Computed values

the junction between KTaO3 and SrHf0.75Ti0.25O3 grown on KTaO3(001) was studied in a dielectric-dependent hybrid + SOC, where its valence band step from SrHf0.75Ti0.25O3 to KTaO3 equals -0.0239 eV, its calculated band gap E_g of KTaO3 equals 3.77 eV and its calculated band gap E_g of SrHf0.75Ti0.25O3 equals 4.92 eV.
Mg0.25Zn0.75O/ZnO on In0.3125Al0.6875N(10−10) was studied in HSE06 + SOC (remark: this method failed a lab check: barrier for holes), where its valence band step from ZnO to Mg0.25Zn0.75O equals -0.236 eV.
the junction between β-Al0.25Ga1.75O3 and β-In0.25Ga1.75O3 grown on β-Ga2O3(010) was studied in a dielectric-dependent hybrid + SOC (remark: this method failed a lab check: barrier for holes), where its valence band step from β-In0.25Ga1.75O3 to β-Al0.25Ga1.75O3 equals 0.0647 eV.
Within a dielectric-dependent hybrid + SOC, the junction between LaGa0.75Sc0.25O3 and K0.5Ag0.5Nb0.75Sb0.25O3 grown on LaGaO3(001) is found to have a valence band step from K0.5Ag0.5Nb0.75Sb0.25O3 to LaGa0.75Sc0.25O3 of -0.323 eV, a calculated band gap E_g of LaGa0.75Sc0.25O3 of 6.58 eV and a calculated band gap E_g of K0.5Ag0.5Nb0.75Sb0.25O3 of 2.83 eV.